formula  system  functional  remark  infrared intensity per cell for polarization perpendicular to the surface [km/mol]
H/Si(100)-(2×1) at 1 ML coverage (one H on each dimerized Si)  band of the scissor of CH2 bonded to two C (one mode per cell) at the reacting site after the step Si-H* + Ru(EtCp)(dmpd) → Si-Ru(EtCp)* + Hdmpd (dmpd = 2,4-dimethylpentadienyl), cell area 1.2 nm²  rev-vdW-DF2  not checked against measurements; the product may have lower forms  2.0